formula  symmetry  theory  Fermi-level density of states [per eV per atom]
UNi5Si3  Pnma  r2SCAN meta-GGA  0.67
La3Cu4Zn2  C2/m  r2SCAN meta-GGA  0.66
ScZr2  Cmcm  r2SCAN meta-GGA  1.00
Ta5GeSi2  I4/mcm, #140  r2SCAN meta-GGA  0.35
La2Cu4Zn3Ga  P-4m2, #115  r2SCAN meta-GGA  0.59
V2WSi2  P4/mbm  r2SCAN meta-GGA  0.69
YMg2Pd  Cmcm, #63  r2SCAN meta-GGA  0.53
La2Pd6Si  P-3m1, #164  r2SCAN meta-GGA  0.58